Computed values

With PBEsol, we obtain for AgCuSb [F-43m, no. 216] a density of states within about 0.2 eV of the Fermi level of 0.350 states/eV per atom and a mean Fermi velocity of 9.509 10⁵ m/s.
With HSE06, we obtain for Pd2GaSi [P4/mmm, no. 123] a density of states within about 0.2 eV of the Fermi level of 0.247 states/eV per atom and a mean Fermi velocity of 9.820 10⁵ m/s.
Calculations on InAlSe2 [P-1, no. 2] (on the lattice of InAlS2) with SCAN+rVV10 yield a density of states within about 0.2 eV of the Fermi level of 0.036 states/eV per atom.
Calculations on Y3Hg2Ga [P4/mmm] with PBEsol yield a density of states within about 0.2 eV of the Fermi level of 0.925 states/eV per atom, a shear modulus (Hill average) of 30.56 GPa, a Young's modulus (Hill average) of 80.48 GPa, an elastic constant C11 of 96.66 GPa, an elastic constant C12 of 59.04 GPa and an elastic constant C13 of 62.94 GPa.
With AM05, we obtain for Mo4WRu3 [P4/mmm, no. 123] (on the lattice of Ti4WRu3) a density of states within about 0.2 eV of the Fermi level of 1.637 states/eV per atom.
Calculations on SnPt2Se6 [P-3m1, no. 164] (+1% biaxial strain in the (0001) plane) with rVV10 yield a density of states within about 0.2 eV of the Fermi level of 0.201 states/eV per atom, an energy relative to the unstrained cell of 1.951 meV/atom and a mean in-plane stress, positive in tension of 1.288 GPa.
Calculations on hexagonal Co2Ge with LDA yield a density of states within about 0.2 eV of the Fermi level of 1.071 states/eV per atom.
With PBEsol, we obtain for SrCu3Si2 [P6/mmm, no. 191] (on the lattice of SrPt3Si2) a density of states within about 0.2 eV of the Fermi level of 0.425 states/eV per atom, a Drude plasma energy (mean over directions) of 5.720 eV, a Drude plasma energy (in the basal plane) of 5.100 eV, a Drude plasma energy (along c) of 6.793 eV, a resistivity times mean free path, ρλ (mean over directions) of 11.00 10⁻¹⁶ Ω m² and a resistivity times mean free path, ρλ (in the basal plane) of 12.82 10⁻¹⁶ Ω m².